Computed values

hydroxylated α-Al2O3(0001) with 5.1 terminal OH and 5.1 bridging OH per nm², with NH3 adsorbed, coverage 0.73 per nm², intact by HSE06-D3//r²SCAN+rVV10 (remark: not checked against measurements; at best metastable, as a reacted form is lower in r2SCAN+rVV10; a bond of the surface opens) => adsorption energy (negative if bound) -1.09 eV